DFT results

At the hybrid DFT (HSE06) level, the calcium–lithium complex (CaAl–LiAl) in aluminium nitride (AlN) (charge -2, spin 1/2, about Cs symmetry, nucleus: Al with 4 N at 1.88 to 1.91 Å, 3.21 Å from the atom with the most spin) (remark: the isotropic part lacks core polarization) shows an isotropic component of the aluminum-27 hyperfine interaction of 1.02 MHz and a ²⁷Al dipolar hyperfine coupling b (A_∥ = a_iso + 2b) of 0.63 MHz.
According to r2SCAN on HSE06 geometries, Mn on Al's site in α-Al2O3 (space group R-3c) (charge -1, spin 5/2, about C3 symmetry, nucleus: Al with 6 O at 1.81 to 1.98 Å, 3.63 Å from the atom with the most spin, mean of 3 alike) (remark: the isotropic part lacks core polarization) has an isotropic component of the aluminum-27 hyperfine interaction of 1.30 MHz and a ²⁷Al dipolar hyperfine coupling b (A_∥ = a_iso + 2b) of 0.43 MHz.